First-principles data

| compound | symmetry | functional | remark | result |
|---|---|---|---|---|
| ThPd2Ge2 | I4/mmm | r2SCAN meta-GGA | - | orbital-resolved DOS at EF for Th 6d (eV⁻¹ per Th atom) 0.54; orbital-resolved DOS at EF for Th 5f (eV⁻¹ per Th atom) 0.27; orbital-resolved DOS at EF for Pd 4d (eV⁻¹ per Pd atom) 0.25; orbital-resolved DOS at EF for Ge 4s (eV⁻¹ per Ge atom) 0.043; orbital-resolved DOS at EF for Ge 4p (eV⁻¹ per Ge atom) 0.28 |
| ZrPd2Pt5 | Fmmm | r2SCAN meta-GGA | - | electric field gradient Vzz at Zr -2.55 ×10²¹ V/m²; η of the EFG at Zr 0.43; magnitude of CQ(Zr) 10.9 MHz; highest NQR transition frequency for Zr 3.15 MHz; electric field gradient Vzz at Pd 0.88 ×10²¹ V/m²; η of the EFG at Pd 0.34 |
| LiBiF6 | R-3 | r2SCAN meta-GGA | - | elastic tensor component C11 37.7 GPa; elastic tensor component C12 -1.3 GPa; elastic tensor component C13 16.3 GPa; elastic tensor component C33 58.2 GPa; elastic tensor component C44 24.6 GPa; elastic tensor component C14 -7.5 GPa |
| RbBePO4 (rubidium beryllium phosphate) | Pna2_1 | r2SCAN meta-GGA | - | avg. Bader vol. (Rb) 25.2 Å^3; avg. Bader vol. (Be) 1.4 Å^3; avg. Bader vol. (P) 2.7 Å^3; avg. Bader vol. (O) 15.7 Å^3 |
| cesium potassium manganese bromide CsKMnBr4 | P2_1/m | r²SCAN+U+rVV10 | - | Mn–Br nearest-neighbor distance 2.48 Å; K–Br nearest-neighbor distance 3.30 Å; Cs–Br nearest-neighbor distance 3.52 Å |
| iron aluminum bromide FeAl2Br8 | C2/m | r²SCAN+U+rVV10 shifted to the HSE06 gap | - | direct absorption onset at α = 1 μm⁻¹ 4.10 eV; calculated excess of the optical onset over the energy gap 0.11 eV; direct absorption onset at α = 10 μm⁻¹ 4.81 eV; direct optical absorption coefficient α at λ = 589 nm 0.00 per μm; ideal solar conversion efficiency of a 0.5 micron thick PV cell without phonon-assisted absorption 0.0 % |
| K2Ni(H2P2O7)2·2H2O | P-1 | HSE06 hybrid DFT | - | largest absolute integrated magnetization in any Ni atomic sphere 1.76 Bohr magnetons |
| C10H19NO6 | P1 | r²SCAN+rVV10 | - | bulk modulus B 19 GPa |
| La3Ni2Si2N3 | I4/mmm | r2SCAN meta-GGA | - | ρλ along the worst axis 78.8 ×10⁻¹⁶ Ω m² |
| C22H16Cl2CuN8O8 | P-1 | r²SCAN+rVV10 | - | cell volume per atom 10.2 Å³ per atom |
| sodium indium neptunium sulfide Na4In3NpS8 | R-3m | r2SCAN meta-GGA | - | μ_Np 3.65 Bohr magnetons |
| intermetallic ZrAuIn2 | P4/mmm | r2SCAN meta-GGA | - | avg. Bader vol. (Zr) 15.9 Å^3; avg. Bader vol. (Au) 24.7 Å^3; avg. Bader vol. (In) 20.9 Å^3 |
| intermetallic ZrPdGa | P6_3/mmc | r2SCAN meta-GGA | - | magnitude of CQ(Pd) 155 MHz; highest NQR transition frequency for Pd 46.5 MHz; electric field gradient Vzz at Ga 10.6 ×10²¹ V/m²; η of the EFG at Ga 0.00; magnitude of CQ(Ga) 44.0 MHz; highest NQR transition frequency for Ga 22.0 MHz |
| AgCoPO4 | P-1 | r²SCAN+U | - | elastic tensor component C11 109 GPa; elastic tensor component C12 56.8 GPa; elastic tensor component C13 55.4 GPa; elastic tensor component C22 225 GPa; elastic tensor component C23 101 GPa; elastic tensor component C33 177 GPa |
| intermetallic Nb2Co3Zn | P6_3/mmc | r2SCAN meta-GGA | - | average net Bader charge per Nb atom 0.82 e; average net Bader charge per Co atom -0.44 e; average net Bader charge per Zn atom -0.34 e |
| WSi | P4/nmm | r2SCAN meta-GGA | - | ΔHf -0.23 eV per atom |
| LaZnAsSe | R-3m | r²SCAN+rVV10 | - | magnitude of CQ(Zn) 2.85 MHz; highest NQR transition frequency for Zn 0.855 MHz; electric field gradient Vzz at As -6.68 ×10²¹ V/m²; η of the EFG at As 0.00; magnitude of CQ(As) 50.2 MHz; highest NQR transition frequency for As 25.1 MHz |
| Tl4Nd3TmS8 | R-3m | r²SCAN+rVV10 | 4f levels left out | calculated band gap Eg 1.61 eV |
| CH5N5O6PbS | P-1 | r²SCAN+rVV10 | - | occupation n_6s per Pb atom 1.9; occupied Pb 6s band center relative to the valence band maximum -5.72 eV; occupation n_6p per Pb atom 1.1; occupied Pb 6p band center relative to the valence band maximum -3.31 eV; occupation n_2p per C atom 1.9; occupied C 2p band center relative to the valence band maximum -5.84 eV |
| Tl2PuBr2Cl4 | C2/m | r²SCAN+U | - | μ_Pu 3.89 Bohr magnetons; μ_Br -0.03 Bohr magnetons |
| Sr2AlSbS5 | Cmc21 | r²SCAN shifted to the HSE06 gap | - | refractive index extrapolated to infinite wavelength 2.52; high-frequency dielectric constant ε∞ 6.34; RI at 589 nm 2.74; long-wavelength refractive-index anisotropy 0.168; double refraction for 589 nm light 0.254; direct absorption onset at α = 1 μm⁻¹ 2.54 eV |
| intermetallic LaMgAg4Al2 | R-3m | r2SCAN meta-GGA | - | unscreened Drude plasma energy 5.21 eV; lowest bare plasma energy over all polarisations 4.26 eV; lowest plasmon energy 11.24 eV; negative of the ratio of the real to the imaginary part of the permittivity at 633 nm 0.56; αs (opaque sample) 33 %; daylight transmittance of a 10 nm film 35 % |
| EuCu2Si2 | I4/mmm | r2SCAN meta-GGA | - | CIELAB lightness L* 72; a* value 1; colour coordinate b* 5; C* value in CIELAB color space 5 |
| intermetallic FeRh6Al | C2/m | r2SCAN meta-GGA | - | orbital-resolved DOS at EF for Fe 3d (eV⁻¹ per Fe atom) 0.81; orbital-resolved DOS at EF for Rh 4d (eV⁻¹ per Rh atom) 0.79; orbital-resolved DOS at EF for Al 3p (eV⁻¹ per Al atom) 0.15 |